Simulation summary

polar orthorhombic (Pca21) ZrO2 with Sr on 3.12% of the cation sites and compensating vacancies on 1.56% of the O sites, (001) film at +1% biaxial strain, one quasi-random Zr31SrO63 cell, uniform polarization reversal through the tetragonal structure
functional: r²SCAN
remark: not checked against measurements; the tetragonal structure is distorted
relative energy of the reversed state (initial state = 0, dopants not redistributed): 20.5 meV per formula unit
spontaneous polarization P<sub>s</sub> (half the switched charge along c): 42.5 μC/cm²

aqueous half-reaction [CeF(H2O)7]³⁺ + e⁻ ⇌ [CeF(H2O)7]²⁺
functional: ωB97M-V/SMD//B3LYP-D4 with no outer waters and a literature proton hydration energy
remark: this method missed its lab check; the method's mean absolute error on like measurements is 0.49 V
E° vs SHE: 2.32 V

Li<sub>2</sub>Tl (Cmcm, #63), geometry optimized at the r²SCAN level, axis convention a < c < b
functional: LAK
specific Sharvin conductance, (111) plane: 0.546 ×10¹⁵ S/m²

Si<sub>0.25</sub>Ge<sub>0.75</sub>(001)-2×1:H, reaction H* + H* → H2(g) (recombinative desorption) at neighbouring atoms of two dimers in one row (Si-H and Si-H), slab model with a 2.51 nm² lateral cell
functional: rev-vdW-DF2//r2SCAN+rVV10
remark: not checked against measurements; one random arrangement of the alloy
ΔE to the non-interacting products (reaction energy): 2.22 eV
ΔE<sub>rxn</sub> (adsorbed products, before desorption): 2.15 eV
desorption energy of the gas-phase product: 0.07 eV

gaseous WH6, name: tungsten hexahydride
functional: r2SCAN-D4//ωB97X-D3(BJ)
remark: not checked against measurements
vertical ionization energy: 10.72 eV
IE_ad (rearranged cation structure): 8.70 eV
EA_vert: 0.94 eV
adiabatic electron affinity (AEA): 1.40 eV
vertical detachment energy of the anion: 2.56 eV

oxygen vacancy in amorphous indium–gallium–zinc oxide (In:Ga:Zn atomic ratio 3:2:1), 174-atom model no. 2
functional: HISS
remark: a learned potential made the glass; not checked against measurements; corrected for the glass's own relaxation
E<sub>CBM</sub> − ε(+2/0), each charge state in its own ground-state site: 0.25 eV

isolated neutral Zr–Pd atom pair, lowest-energy electronic solution found, head-on encounter, energy as E<sub>CM</sub>
functional: scalar-relativistic Hartree-Fock
remark: not checked against measurements
minimum internuclear distance at a collision energy of 1000 eV: 0.681 Å
minimum internuclear distance at a collision energy of 3000 eV: 0.4814 Å

HCl adsorbed on Ni/Si-terminated NiSi(010) (axes b < a < c)
functional: rev-vdW-DF2
remark: this method missed its lab check
E<sub>ads</sub> (negative if bound): -0.23 eV

a-GaZnO (Ga:Zn = 1:5), Zn atom (neighbours O at 1.91, 1.95 and 2.06 Å; nearest metal Zn at 2.55 Å; 2.67 Å from the defect) with the most spin in its sphere at an O vacancy holding one H (charge 0; as H on metal; the missing O was bonded to 1 Ga and 2 Zn; nearest metals Ga at 1.6 Å, Zn at 2.1 Å, Zn at 2.9 Å, Zn at 3.1 Å and Zn at 3.5 Å)
functional: LAK on r2SCAN geometries
remark: a learned potential made the glass; this form is never the stable one in HSE06
local s spin magnetization inside the PAW sphere: 0.079 electrons
on-site p spin magnetisation within the PAW radius: 0.076 electrons
local d spin magnetization in the PAW sphere: -0.004 electrons

H diffusion into the Ru(0001) surface, 1.7 H/nm², most stable subsurface site at depth ≤ 2.15 Å → most stable site at depth 2.15–4.3 Å, no tunneling correction
functional: rev-vdW-DF2 + harmonic transition-state theory
log₁₀[k(200 °C)/s⁻¹]: 6.1
log₁₀[k(300 °C)/s⁻¹]: 7.3
log₁₀[k(400 °C)/s⁻¹]: 8.2

Si3N4 on the polar faces of GaN, N atom (bonded to 3 Si at 1.64 to 1.80 Å; 2.9 Å from the defect's centre; 4.3 Å into the amorphous Si3N4 from the interface at the Ga face (0001) of GaN) at an N vacancy (charge +1; 5.1 Å into the amorphous Si3N4 from the interface at the Ga face (0001) of GaN) in a stack
functional: PBEsol ΔSCF on HSE06 geometries
remark: atoms' shifts narrowly missed their lab check; one small model of the interface; includes a wider rearrangement of the stack; atoms move off their sites
final-state (screening) contribution to the N 1s binding energy shift relative to the same atom in the defect-free structure: -0.19 eV

a-InGaO (In:Ga = 1:5), O atom (bonded to 1 In and 2 Ga; to 2 In and 2 Ga without the defect; 2.67 Å from the defect) at interstitial H (charge -1; as a hydroxyl; nearest metals Ga at 2.3 Å, Ga at 2.4 Å, In at 2.6 Å, Ga at 2.8 Å and Ga at 3.0 Å)
functional: r²SCAN
remark: not checked against measurements; a learned potential made the glass; metals trap two of the electrons, and in HSE06 such forms are almost never as stable as charge +1; without the cell's charged background, about 0.2 eV higher per unit of positive charge; with the core hole its sign may differ
initial-state O 1s core-level binding energy shift relative to the O average in the defect-free film: -0.51 eV
initial-state ΔBE(O 1s) vs. the same atom without the defect: -0.91 eV